Computed values

[r²SCAN] D019 Ti3In (space group P63/mmc), Nb substituting for In, 1 in 6: electronic density of states near the Fermi level (within about 0.4 eV) = 1.120 states/eV per atom
[LDA] orthorhombic Hf3Co (space group Cmcm): electronic density of states near the Fermi level (within about 0.4 eV) = 1.192 states/eV per atom
[PBEsol] trigonal HfNb3Mo2N6 (space group P3m1), molybdenum-site bismuth (BiMo) (site 2 of 2), 1/8 substitution: electronic density of states near the Fermi level (within about 0.4 eV) = 0.365 states/eV per atom
[TM] monoclinic Sr3Au2Rh2Ge4 (space group C2/m), rhodium-site iridium (IrRh), 1/6 substitution: electronic density of states near the Fermi level (within about 0.4 eV) = 0.454 states/eV per atom
[r²SCAN] orthorhombic Sr4Cu3Ga (space group Pmm2), copper-site tin (SnCu) (site 2 of 3), 1/12 substitution: electronic density of states near the Fermi level (within about 0.4 eV) = 0.624 states/eV per atom
[HSE06] tetragonal Hf4SiP (space group P4/mcc), hafnium-site tantalum (TaHf), 1/16 substitution: electronic density of states near the Fermi level (within about 0.4 eV) = 0.324 states/eV per atom
[HISS] tetragonal Ba2TaO4 (space group I4/mmm): electronic density of states near the Fermi level (within about 0.4 eV) = 0.241 states/eV per atom
[HSE06] monoclinic Ag4Au4Ga2Sb (space group C2/m) (remark: doubtful: the k-mesh, or the interpolation on it, may be too coarse): electronic density of states near the Fermi level (within about 0.4 eV) = 0.244 states/eV per atom
[PBEsol] La3AgN (space group Cmcm): electronic density of states near the Fermi level (within about 0.4 eV) = 0.936 states/eV per atom
[MS2] YCo2P2 (space group P-3m1): electronic density of states near the Fermi level (within about 0.4 eV) = 0.667 states/eV per atom
[HISS] tetragonal Ti5MoCu2 (space group I4/mmm): electronic density of states near the Fermi level (within about 0.4 eV) = 0.903 states/eV per atom
[HSE06] trigonal Sr2Zn6In (space group P-3m1): electronic density of states near the Fermi level (within about 0.4 eV) = 0.386 states/eV per atom